First-principles data

formula, symmetry, case, functional, remark, result
La2Pd4GaAl3, P-4m2, -, PBEsol, doubtful, density of states within about 0.2 eV of the Fermi level 0.754 states/eV per atom
Ta3WS6, R3, +2.4% uniaxial strain along [11-20], PET-MAD-S 1.6 (machine-learned potential), -, "energy relative to the unstrained cell 3.217 meV/atom; uniaxial stress, positive in tension 2.236 GPa"